Relaxed structures from a DFT study of the etch step (*O)SiCl3 + Cl2(g) → *OCl + SiCl4(g) (Cl2 breaking the last Si-O back bond; once the site has reacted with 2 HCl) on α-cristobalite SiO2(101) with 4.9 Cl per nm²

They can include metastable forms, forms that only their symmetry keeps from distorting, and reference structures, such as a clean host or a free molecule. Many lattices were held, and may come from another functional. Learned potentials proposed many of the starting structures, and made any amorphous part.

A slab (12 Cl, 10 H, 56 O and 32 Si atoms), relaxed in r2SCAN+rVV10 with the first 40 atoms held:
110
Lattice="12.8567 0 0 -2.0524 12.6918 0 0 0 27.5" pbc="T T F"
H 7.08 2.814 6
H 3.353 5.987 6
H -0.375 9.16 6
H 8.755 12.333 6
H 1.73 0.184 6.474
H 10.859 3.357 6.474
H 7.132 6.53 6.474
H 3.405 9.703 6.474
O 5.86 1.102 7.332
O 2.133 4.275 7.332
O 11.262 7.448 7.332
O 7.535 10.621 7.332
Si 6.589 2.542 7.355
Si 2.862 5.715 7.355
Si -0.866 8.888 7.355
Si 8.264 12.061 7.355
Si 2.254 0.295 7.843
O 9.267 0.518 7.773
Si 11.383 3.467 7.843
O 5.539 3.691 7.773
Si 7.656 6.64 7.843
O 1.812 6.864 7.773
Si 3.929 9.813 7.843
O 10.941 10.037 7.773
O 0 2.816 7.898
O 9.129 5.989 7.898
O 5.402 9.162 7.898
O 1.675 12.335 7.898
Si 5.232 0.017 8.345
O 2.383 1.84 8.29
Si 1.505 3.19 8.345
O 11.512 5.013 8.29
Si 10.634 6.363 8.345
O 7.785 8.186 8.29
Si 6.907 9.536 8.345
O 4.058 11.358 8.29
O 7.806 2.577 8.414
O 4.078 5.75 8.414
O 0.351 8.923 8.414
O 9.481 12.096 8.414
Si 5.376 4.89 8.844
Si 1.65 8.066 8.839
Si 10.781 11.239 8.844
Si 9.099 1.714 8.856
O 10.407 2.669 8.87
O 6.681 5.846 8.868
O 2.955 9.018 8.868
O -0.774 12.196 8.868
O 5.235 0.661 9.825
O 1.55 3.863 9.816
O 10.678 7.01 9.827
O 6.948 10.167 9.831
O 5.176 4.275 10.323
O 1.442 7.458 10.318
O 10.595 10.643 10.331
O 8.901 1.123 10.358
Si 4.743 0.396 11.341
O 0.398 2.098 11.303
Si 1.066 3.569 11.325
O 9.454 5.278 11.322
Si 10.174 6.727 11.332
O 5.819 8.324 11.319
Si 6.421 9.829 11.315
O 2.002 11.621 11.372
O 11.104 0.654 11.747
O 5.255 10.898 11.661
Si 9.62 1.28 11.798
O 3.618 1.48 11.783
O 7.334 3.76 11.776
Si 5.842 4.379 11.791
O -0.013 4.674 11.794
O 3.596 6.947 11.762
Si 2.119 7.605 11.777
O 9.123 7.871 11.773
O -0.138 10.127 11.838
Si -1.612 10.789 11.805
H 6.818 0.234 12.118
O 9.723 2.833 12.232
O 2.268 9.157 12.198
O -1.45 12.34 12.233
Si 12.59 1.001 12.276
O 2.315 3.657 12.345
Si 8.81 4.162 12.29
O 5.96 5.916 12.265
Si 5.09 7.264 12.286
Si 1.364 10.488 12.319
O 5.962 0.606 12.371
O 11.421 6.779 12.356
O 7.647 9.942 12.37
H 4.899 10.843 12.56
Si 3.547 2.722 12.813
O 4.912 3.572 12.826
Si -0.155 5.915 12.826
O 1.175 6.827 12.823
Si 8.949 9.093 12.822
O 10.265 10.027 12.831
O 8.762 0.454 12.907
Cl 12.541 1.756 14.15
Cl 8.749 4.893 14.171
Cl 5.002 7.983 14.179
Cl 1.363 11.106 14.247
Si 8.706 0.089 14.483
Cl 3.195 2.101 14.705
Cl -0.431 5.28 14.717
Cl 8.696 8.386 14.692
Cl 5.145 11.462 14.805
Cl 8.37 11.913 15.091
Cl 8.368 1.751 15.564
Cl 5.045 0.818 16.831
Cl 4.125 12.645 18.227

A slab (12 Cl, 10 H, 56 O and 32 Si atoms), relaxed in r2SCAN+rVV10 with the first 40 atoms held:
110
Lattice="12.8567 0 0 -2.0524 12.6918 0 0 0 27.5" pbc="T T F"
H 7.08 2.814 6
H 3.353 5.987 6
H -0.375 9.16 6
H 8.755 12.333 6
H 1.73 0.184 6.474
H 10.859 3.357 6.474
H 7.132 6.53 6.474
H 3.405 9.703 6.474
O 5.86 1.102 7.332
O 2.133 4.275 7.332
O 11.262 7.448 7.332
O 7.535 10.621 7.332
Si 6.589 2.542 7.355
Si 2.862 5.715 7.355
Si -0.866 8.888 7.355
Si 8.264 12.061 7.355
Si 2.254 0.295 7.843
O 9.267 0.518 7.773
Si 11.383 3.467 7.843
O 5.539 3.691 7.773
Si 7.656 6.64 7.843
O 1.812 6.864 7.773
Si 3.929 9.813 7.843
O 10.941 10.037 7.773
O 0 2.816 7.898
O 9.129 5.989 7.898
O 5.402 9.162 7.898
O 1.675 12.335 7.898
Si 5.232 0.017 8.345
O 2.383 1.84 8.29
Si 1.505 3.19 8.345
O 11.512 5.013 8.29
Si 10.634 6.363 8.345
O 7.785 8.186 8.29
Si 6.907 9.536 8.345
O 4.058 11.358 8.29
O 7.806 2.577 8.414
O 4.078 5.75 8.414
O 0.351 8.923 8.414
O 9.481 12.096 8.414
Si 5.376 4.89 8.844
Si 1.651 8.066 8.838
Si 10.782 11.24 8.842
Si 9.097 1.708 8.865
O 10.404 2.666 8.871
O 6.68 5.847 8.867
O 2.955 9.021 8.868
O -0.773 12.197 8.868
O 5.234 0.67 9.824
O 1.54 3.9 9.794
O 10.695 6.99 9.83
O 6.935 10.189 9.828
O 5.177 4.28 10.324
O 1.453 7.455 10.317
O 10.604 10.642 10.33
O 8.901 1.099 10.369
O 0.526 2.043 11.247
Si 1.094 3.557 11.301
O 9.465 5.237 11.323
Si 10.191 6.678 11.327
O 5.83 8.346 11.306
Si 6.478 9.829 11.33
Si 4.814 0.397 11.362
O 2.086 11.615 11.393
O 11.182 0.684 11.61
Si 9.687 1.263 11.778
O 7.328 3.745 11.767
Si 5.851 4.399 11.79
O -0.02 4.609 11.814
O 3.622 6.939 11.751
Si 2.138 7.583 11.773
O 9.121 7.804 11.753
O -0.075 10.143 11.783
Si -1.571 10.753 11.792
O 5.356 10.906 11.804
O 3.726 1.478 11.877
H 6.874 0.021 12.076
Si 12.645 0.99 12.217
O 9.743 2.815 12.201
O 6.009 5.943 12.236
O 2.29 9.131 12.213
O 6.104 0.559 12.322
O 2.36 3.684 12.281
Si 8.809 4.123 12.286
Si 5.114 7.274 12.269
O 7.738 9.909 12.343
Si 1.414 10.481 12.313
O -1.451 12.295 12.27
O 11.438 6.735 12.352
H 5.092 10.803 12.731
Si 3.558 2.764 12.845
O 4.897 3.655 12.846
Si -0.139 5.873 12.826
O 1.197 6.778 12.801
Si 9.01 9.024 12.806
O 10.37 9.891 12.797
O 8.988 0.429 12.992
Cl 12.531 1.845 14.044
Cl 8.736 4.788 14.19
Cl 5.025 8.003 14.161
Cl 1.382 11.104 14.24
Si 7.193 12.69 14.534
Cl 6.32 1.797 14.73
Cl 3.062 2.221 14.72
Cl -0.406 5.279 14.732
Cl 8.732 8.288 14.662
Cl 8.92 11.671 14.784
Cl 5.683 11.435 15.06
Cl 9.394 1.571 15.783
Cl 6.243 2.909 16.381

A slab (12 Cl, 10 H, 56 O and 32 Si atoms), relaxed in r2SCAN+rVV10 with the first 40 atoms held:
110
Lattice="12.8567 0 0 -2.0524 12.6918 0 0 0 27.5" pbc="T T F"
H 7.08 2.814 6
H 3.353 5.987 6
H -0.375 9.16 6
H 8.755 12.333 6
H 1.73 0.184 6.474
H 10.859 3.357 6.474
H 7.132 6.53 6.474
H 3.405 9.703 6.474
O 5.86 1.102 7.332
O 2.133 4.275 7.332
O 11.262 7.448 7.332
O 7.535 10.621 7.332
Si 6.589 2.542 7.355
Si 2.862 5.715 7.355
Si -0.866 8.888 7.355
Si 8.264 12.061 7.355
Si 2.254 0.295 7.843
O 9.267 0.518 7.773
Si 11.383 3.467 7.843
O 5.539 3.691 7.773
Si 7.656 6.64 7.843
O 1.812 6.864 7.773
Si 3.929 9.813 7.843
O 10.941 10.037 7.773
O 0 2.816 7.898
O 9.129 5.989 7.898
O 5.402 9.162 7.898
O 1.675 12.335 7.898
Si 5.232 0.017 8.345
O 2.383 1.84 8.29
Si 1.505 3.19 8.345
O 11.512 5.013 8.29
Si 10.634 6.363 8.345
O 7.785 8.186 8.29
Si 6.907 9.536 8.345
O 4.058 11.358 8.29
O 7.806 2.577 8.414
O 4.078 5.75 8.414
O 0.351 8.923 8.414
O 9.481 12.096 8.414
Si 5.377 4.892 8.842
Si 1.65 8.066 8.84
Si 10.78 11.238 8.843
Si 9.099 1.713 8.857
O 10.407 2.668 8.87
O 6.681 5.847 8.868
O 2.955 9.019 8.868
O -0.774 12.195 8.868
O 5.231 0.662 9.823
O 1.554 3.849 9.823
O 10.683 7.016 9.824
O 6.942 10.168 9.832
O 5.181 4.279 10.32
O 1.444 7.455 10.318
O 10.588 10.639 10.328
O 8.902 1.118 10.359
Si 4.737 0.384 11.337
O 0.376 2.084 11.296
Si 1.061 3.548 11.33
O 9.454 5.271 11.287
Si 10.176 6.718 11.325
O 5.817 8.316 11.31
Si 6.424 9.819 11.317
O 2.007 11.603 11.356
O 5.263 10.889 11.686
O 11.091 0.636 11.771
Si 9.613 1.28 11.803
O 3.604 1.454 11.791
O 7.338 3.76 11.779
Si 5.845 4.378 11.789
O -0.013 4.66 11.794
O 3.595 6.939 11.767
Si 2.118 7.596 11.779
O 9.123 7.854 11.779
O -0.139 10.117 11.822
Si -1.614 10.778 11.799
H 6.806 0.209 12.117
O 9.733 2.836 12.218
O 2.265 9.147 12.205
O -1.454 12.329 12.23
Si 12.583 0.987 12.28
Si 8.819 4.165 12.274
O 5.958 5.912 12.275
Si 5.09 7.261 12.286
Si 1.361 10.479 12.307
O 5.956 0.595 12.367
O 2.298 3.618 12.367
O 11.418 6.759 12.357
O 7.653 9.928 12.367
H 4.9 10.811 12.58
Si 3.548 2.699 12.82
O 4.907 3.557 12.8
Si -0.155 5.9 12.827
O 1.171 6.816 12.821
Si 8.953 9.08 12.824
O 10.27 10.011 12.829
O 8.737 0.482 12.92
Cl 8.788 4.916 14.145
Cl 12.564 1.739 14.156
Cl 5.006 8.008 14.169
Cl 1.342 11.113 14.23
Si 8.668 0.134 14.499
Cl 3.3 2.094 14.731
Cl -0.421 5.264 14.72
Cl 8.694 8.388 14.7
Cl 5.079 11.542 14.844
Cl 8.319 11.933 15.11
Cl 8.345 1.805 15.572
Cl 5.474 4.45 15.827
Cl 6.611 5.732 16.843

A slab (8 Cl, 10 H, 56 O and 31 Si atoms), relaxed in r2SCAN+rVV10 with the first 40 atoms held:
105
Lattice="12.8567 0 0 -2.0524 12.6918 0 0 0 27.5" pbc="T T F"
H 7.08 2.814 6
H 3.353 5.987 6
H -0.375 9.16 6
H 8.755 12.333 6
H 1.73 0.184 6.474
H 10.859 3.357 6.474
H 7.132 6.53 6.474
H 3.405 9.703 6.474
O 5.86 1.102 7.332
O 2.133 4.275 7.332
O 11.262 7.448 7.332
O 7.535 10.621 7.332
Si 6.589 2.542 7.355
Si 2.862 5.715 7.355
Si -0.866 8.888 7.355
Si 8.264 12.061 7.355
Si 2.254 0.295 7.843
O 9.267 0.518 7.773
Si 11.383 3.467 7.843
O 5.539 3.691 7.773
Si 7.656 6.64 7.843
O 1.812 6.864 7.773
Si 3.929 9.813 7.843
O 10.941 10.037 7.773
O 0 2.816 7.898
O 9.129 5.989 7.898
O 5.402 9.162 7.898
O 1.675 12.335 7.898
Si 5.232 0.017 8.345
O 2.383 1.84 8.29
Si 1.505 3.19 8.345
O 11.512 5.013 8.29
Si 10.634 6.363 8.345
O 7.785 8.186 8.29
Si 6.907 9.536 8.345
O 4.058 11.358 8.29
O 7.806 2.577 8.414
O 4.078 5.75 8.414
O 0.351 8.923 8.414
O 9.481 12.096 8.414
Si 9.103 1.72 8.838
Si 5.378 4.893 8.844
Si 1.65 8.066 8.839
Si 10.78 11.238 8.843
O 10.408 2.674 8.869
O 6.683 5.845 8.867
O 2.956 9.017 8.867
O -0.775 12.195 8.866
O 5.261 0.644 9.838
O 1.538 3.828 9.831
O 10.657 6.986 9.839
O 6.94 10.174 9.829
O 8.914 1.12 10.328
O 5.181 4.294 10.328
O 1.442 7.45 10.315
O 10.591 10.632 10.326
Si 4.699 0.389 11.335
Si 1.035 3.582 11.343
O 5.842 8.298 11.286
Si 6.394 9.827 11.306
O 1.906 11.636 11.329
O 0.293 2.147 11.381
O 9.416 5.327 11.429
Si 10.16 6.76 11.357
O 5.189 10.856 11.625
O 3.577 1.509 11.704
O 11.062 0.618 11.833
Si 9.61 1.303 11.763
O 7.319 3.764 11.802
Si 5.825 4.385 11.807
O -0.01 4.741 11.758
O 3.593 6.963 11.77
Si 2.118 7.623 11.772
O 9.129 7.93 11.773
Si -1.63 10.803 11.803
O -0.176 10.1 11.874
O 9.735 2.848 12.201
O 2.265 9.183 12.157
O -1.439 12.363 12.18
H 6.766 0.393 12.333
Si 12.56 0.989 12.328
Si 8.792 4.155 12.338
O 5.939 5.916 12.311
Si 5.092 7.28 12.281
Si 1.334 10.492 12.303
O 2.274 3.648 12.376
O 11.418 6.826 12.369
O 7.603 9.968 12.375
O 5.817 0.526 12.478
H 4.792 10.826 12.502
O 8.544 0.48 12.729
Si 3.521 2.702 12.796
O 4.879 3.567 12.811
Si -0.156 5.954 12.82
O 1.171 6.869 12.836
Si 8.919 9.145 12.824
O 10.212 10.108 12.843
Cl 5.005 8.098 14.14
Cl 1.38 11.098 14.232
Cl 12.527 1.598 14.251
Cl 8.716 4.721 14.274
Cl 8.966 0.415 14.362
Cl 3.244 2.015 14.668
Cl -0.431 5.256 14.689
Cl 8.669 8.447 14.699

A slab (8 Cl, 10 H, 56 O and 31 Si atoms), relaxed in r2SCAN+rVV10 with the first 40 atoms held:
105
Lattice="12.8567 0 0 -2.0524 12.6918 0 0 0 27.5" pbc="T T F"
H 7.08 2.814 6
H 3.353 5.987 6
H -0.375 9.16 6
H 8.755 12.333 6
H 1.73 0.184 6.474
H 10.859 3.357 6.474
H 7.132 6.53 6.474
H 3.405 9.703 6.474
O 5.86 1.102 7.332
O 2.133 4.275 7.332
O 11.262 7.448 7.332
O 7.535 10.621 7.332
Si 6.589 2.542 7.355
Si 2.862 5.715 7.355
Si -0.866 8.888 7.355
Si 8.264 12.061 7.355
Si 2.254 0.295 7.843
O 9.267 0.518 7.773
Si 11.383 3.467 7.843
O 5.539 3.691 7.773
Si 7.656 6.64 7.843
O 1.812 6.864 7.773
Si 3.929 9.813 7.843
O 10.941 10.037 7.773
O 0 2.816 7.898
O 9.129 5.989 7.898
O 5.402 9.162 7.898
O 1.675 12.335 7.898
Si 5.232 0.017 8.345
O 2.383 1.84 8.29
Si 1.505 3.19 8.345
O 11.512 5.013 8.29
Si 10.634 6.363 8.345
O 7.785 8.186 8.29
Si 6.907 9.536 8.345
O 4.058 11.358 8.29
O 7.806 2.577 8.414
O 4.078 5.75 8.414
O 0.351 8.923 8.414
O 9.481 12.096 8.414
Si 9.101 1.719 8.843
Si 5.376 4.894 8.843
Si 1.649 8.065 8.841
Si 10.781 11.238 8.844
O 10.407 2.67 8.872
O 6.682 5.847 8.866
O 2.954 9.019 8.865
O -0.775 12.195 8.864
O 5.278 0.618 9.849
O 1.532 3.847 9.823
O 10.652 7.005 9.831
O 6.996 10.152 9.828
O 8.896 1.104 10.337
O 5.169 4.301 10.324
O 1.436 7.458 10.317
O 10.59 10.642 10.329
H 5.424 11.894 10.914
Si 4.666 0.461 11.349
Si 1.013 3.654 11.337
Si 10.119 6.834 11.345
Si 6.365 9.963 11.305
O 0.267 2.223 11.4
O 9.342 5.422 11.431
O 5.633 8.531 11.41
O 1.827 11.736 11.377
O 5.253 11.133 11.485
O 3.621 1.671 11.635
O -0.024 4.834 11.719
O 9.11 8.04 11.719
O 11.048 0.688 11.838
Si 9.592 1.365 11.777
O 7.283 3.833 11.827
Si 5.806 4.488 11.798
O 3.54 6.991 11.835
Si 2.078 7.678 11.784
Si -1.65 10.855 11.809
O -0.204 10.146 11.915
O 9.719 2.932 12.123
O 2.242 9.249 12.112
O -1.451 12.425 12.141
O 5.953 6.052 12.185
Si 12.549 1.046 12.331
Si 8.763 4.222 12.331
Si 5.028 7.363 12.338
Si 1.31 10.547 12.33
O 2.241 3.736 12.379
O 11.36 6.882 12.378
O 7.561 10.056 12.39
O 5.777 0.634 12.494
H 6.503 0.007 12.602
O 8.556 0.583 12.797
Si 3.516 2.819 12.776
O 4.835 3.744 12.84
Si -0.201 6.021 12.809
Si 8.884 9.223 12.807
O 1.1 6.97 12.851
O 10.169 10.198 12.852
Cl 12.546 1.613 14.266
Cl 8.732 4.738 14.281
Cl 4.977 7.969 14.265
Cl 1.383 11.089 14.275
Cl 9.047 0.569 14.411
Cl 3.247 2.04 14.613
Cl -0.463 5.274 14.662
Cl 8.642 8.458 14.655

A slab (8 Cl, 10 H, 56 O and 31 Si atoms), relaxed in r2SCAN+rVV10 with the first 40 atoms held:
105
Lattice="12.8567 0 0 -2.0524 12.6918 0 0 0 27.5" pbc="T T F"
H 7.08 2.814 6
H 3.353 5.987 6
H -0.375 9.16 6
H 8.755 12.333 6
H 1.73 0.184 6.474
H 10.859 3.357 6.474
H 7.132 6.53 6.474
H 3.405 9.703 6.474
O 5.86 1.102 7.332
O 2.133 4.275 7.332
O 11.262 7.448 7.332
O 7.535 10.621 7.332
Si 6.589 2.542 7.355
Si 2.862 5.715 7.355
Si -0.866 8.888 7.355
Si 8.264 12.061 7.355
Si 2.254 0.294 7.843
O 9.266 0.518 7.774
Si 11.383 3.467 7.843
O 5.539 3.691 7.774
Si 7.656 6.64 7.843
O 1.812 6.864 7.774
Si 3.929 9.813 7.843
O 10.942 10.037 7.774
O 0 2.816 7.898
O 9.129 5.989 7.898
O 5.402 9.162 7.898
O 1.675 12.335 7.898
Si 5.232 0.017 8.345
O 2.383 1.84 8.29
Si 1.505 3.19 8.345
O 11.512 5.013 8.29
Si 10.634 6.363 8.345
O 7.785 8.186 8.29
Si 6.907 9.536 8.345
O 4.058 11.358 8.29
O 7.806 2.577 8.414
O 4.078 5.75 8.414
O 0.351 8.923 8.414
O 9.48 12.096 8.414
Si 9.103 1.72 8.839
Si 5.377 4.893 8.845
Si 1.65 8.065 8.84
Si 10.78 11.238 8.844
O 10.408 2.674 8.87
O 6.683 5.845 8.868
O 2.955 9.017 8.868
O -0.775 12.196 8.867
O 5.261 0.644 9.837
O 1.54 3.829 9.831
O 10.661 6.987 9.838
O 6.939 10.177 9.829
O 8.916 1.118 10.328
O 5.18 4.294 10.329
O 1.442 7.45 10.316
O 10.59 10.633 10.326
Si 4.71 0.388 11.338
Si 1.045 3.579 11.345
O 5.85 8.292 11.282
Si 6.4 9.821 11.306
O 1.925 11.63 11.335
O 0.311 2.14 11.385
O 9.436 5.315 11.428
Si 10.17 6.753 11.357
O 5.192 10.844 11.643
O 3.584 1.502 11.713
O 11.071 0.62 11.823
Si 9.615 1.296 11.763
O 7.327 3.767 11.789
Si 5.831 4.382 11.806
O -0.004 4.733 11.767
O 3.599 6.96 11.763
Si 2.123 7.619 11.772
O 9.133 7.917 11.773
Si -1.626 10.797 11.801
O -0.168 10.1 11.86
O 9.735 2.839 12.21
O 2.269 9.178 12.16
O -1.436 12.356 12.186
H 6.773 0.344 12.332
Si 12.567 0.985 12.329
Si 8.797 4.151 12.336
O 5.942 5.913 12.314
Si 5.096 7.276 12.277
Si 1.339 10.489 12.302
O 2.288 3.649 12.372
O 11.431 6.827 12.365
O 7.614 9.959 12.37
O 5.835 0.542 12.471
H 4.758 10.743 12.497
O 8.56 0.458 12.729
Si 3.53 2.7 12.799
O 4.892 3.56 12.813
Si -0.149 5.951 12.822
O 1.181 6.862 12.838
Si 8.927 9.134 12.823
O 10.224 10.093 12.842
Cl 5.004 8.105 14.131
Cl 1.372 11.092 14.233
Cl 12.525 1.592 14.252
Cl 8.708 4.724 14.269
Cl 8.968 0.41 14.364
Cl 3.245 2.019 14.673
Cl -0.433 5.264 14.695
Cl 8.679 8.43 14.696

A slab (8 Cl, 10 H, 56 O and 31 Si atoms), relaxed in r2SCAN+rVV10 with the first 40 atoms held:
105
Lattice="12.8567 0 0 -2.0524 12.6918 0 0 0 27.5" pbc="T T F"
H 7.08 2.814 6
H 3.353 5.987 6
H -0.375 9.16 6
H 8.755 12.333 6
H 1.73 0.184 6.474
H 10.859 3.357 6.474
H 7.132 6.53 6.474
H 3.405 9.703 6.474
O 5.86 1.102 7.332
O 2.133 4.275 7.332
O 11.262 7.448 7.332
O 7.535 10.621 7.332
Si 6.589 2.542 7.355
Si 2.862 5.715 7.355
Si -0.866 8.888 7.355
Si 8.264 12.061 7.355
Si 2.254 0.295 7.843
O 9.267 0.518 7.773
Si 11.383 3.467 7.843
O 5.539 3.691 7.773
Si 7.656 6.64 7.843
O 1.812 6.864 7.773
Si 3.929 9.813 7.843
O 10.941 10.037 7.773
O 0 2.816 7.898
O 9.129 5.989 7.898
O 5.402 9.162 7.898
O 1.675 12.335 7.898
Si 5.232 0.017 8.345
O 2.383 1.84 8.29
Si 1.505 3.19 8.345
O 11.512 5.013 8.29
Si 10.634 6.363 8.345
O 7.785 8.186 8.29
Si 6.907 9.536 8.345
O 4.058 11.358 8.29
O 7.806 2.577 8.414
O 4.078 5.75 8.414
O 0.351 8.923 8.414
O 9.481 12.096 8.414
Si 9.103 1.72 8.837
Si 5.377 4.893 8.844
Si 1.65 8.065 8.84
Si 10.78 11.238 8.843
O 10.408 2.674 8.869
O 6.683 5.845 8.867
O 2.955 9.017 8.867
O -0.775 12.196 8.866
O 5.261 0.644 9.838
O 1.532 3.826 9.832
O 10.663 6.99 9.836
O 6.945 10.17 9.83
O 8.915 1.119 10.328
O 5.178 4.295 10.327
O 1.441 7.45 10.315
O 10.589 10.636 10.327
Si 4.692 0.397 11.334
Si 1.023 3.589 11.344
O 5.82 8.318 11.296
Si 6.39 9.84 11.309
O 1.896 11.647 11.335
O 0.273 2.158 11.39
O 9.392 5.348 11.42
Si 10.152 6.773 11.35
O 5.203 10.892 11.614
O 3.571 1.523 11.69
O 9.127 7.953 11.748
Si 9.601 1.323 11.765
O 7.31 3.768 11.809
Si 5.817 4.394 11.808
O -0.018 4.755 11.753
O 3.583 6.966 11.783
Si 2.109 7.629 11.775
Si -1.637 10.812 11.806
O 11.045 0.625 11.856
O -0.183 10.111 11.88
O 9.738 2.873 12.18
O 2.257 9.191 12.152
O -1.45 12.374 12.179
H 6.759 0.459 12.338
Si 12.547 0.997 12.338
Si 8.784 4.172 12.332
O 5.935 5.928 12.304
Si 5.082 7.29 12.289
Si 1.328 10.5 12.307
O 2.261 3.653 12.378
O 11.402 6.832 12.372
O 7.595 9.971 12.386
O 5.803 0.529 12.485
H 4.826 10.912 12.5
O 8.517 0.533 12.742
Si 3.511 2.709 12.79
O 4.866 3.58 12.812
Si -0.169 5.964 12.819
O 1.155 6.883 12.838
Si 8.917 9.15 12.82
O 10.204 10.121 12.847
Cl 5.002 8.094 14.152
Cl 1.379 11.098 14.238
Cl 12.522 1.597 14.264
Cl 8.719 4.731 14.27
Cl 8.868 0.612 14.392
Cl 3.235 2.005 14.657
Cl -0.442 5.261 14.687
Cl 8.687 8.407 14.68
